substitutional Cu at the Si site 1.6 Å below the Ni/Si-terminated NiSi(010) surface, axis convention b < a < c
functional: rev-vdW-DF2
height of Cu above the clean surface's top atoms: -1.54 Å
displacement of Cu from the lattice site: 0.32 Å
distance from Cu to the nearest Si: 2.35 Å
distance from Cu to the nearest Ni: 2.37 Å
Bader charge of Cu: -0.01 e
largest displacement of a host atom: 0.65 Å

hydroxylated monoclinic ZrO₂(1̄11) surface (4.5 bridging OH/nm²), C atom (in C6H18N3O3Zr; bonded to 3 H and N; one of 5 alike) of the adsorbed product of the step O-Zr(NMe2)3* + O3 → O-Zr(NMe2)2(NMeCH2-OOOH)* (earlier: Zr(NMe2)4 binds at O-H and loses NMe2 as HNMe2), at a coverage of 0.75/nm²
functional: HSE06 ΔSCF on r2SCAN+rVV10 geometries
remark: its lab check passed, but had no case like this; the product may have lower forms
core-level C 1s binding energy (from the vacuum level of the adsorbate-free surface, calibrated to one measured line): 290.49 eV

cubic nickel monoaluminide (NiAl) in Pm3̄m, freestanding 3.04-nm-thick (110)-oriented thin film, 15 atomic layers thick, [11̄0] transport direction, T = 300 K
functional: RPBE on rescaled r2SCAN geometries
remark: not checked against measurements
ballistic conductance per width: 35.3 G₀/nm
ballistic conductance per cross-sectional area: 0.885 ×10¹⁵ S/m²
ratio to the bulk's ballistic conductance per area: 0.887
ratio to the bulk's conductivity (at the same constant relaxation time): 0.800

Langmuir–Hinshelwood step HI(a) + O(a) → OH(a) + I(a) on the Ni-terminated (100) face of delta-phase Ni₂Si (cell edges ordered b < a < c)
functional: harmonic transition-state theory on r2SCAN+rVV10//rev-vdW-DF2
remark: the same calculation in rev-vdW-DF2 missed its lab check on barriers
log10 of the forward rate constant in s⁻¹ (200 °C, per site at unit coverages): 11.7
log10 of the forward rate constant in s⁻¹ (300 °C, per site at unit coverages): 11.8
log10 of the forward rate constant in s⁻¹ (400 °C, per site at unit coverages): 11.8
log10 of the backward rate constant in s⁻¹ (300 °C, per site at unit coverages): -1.5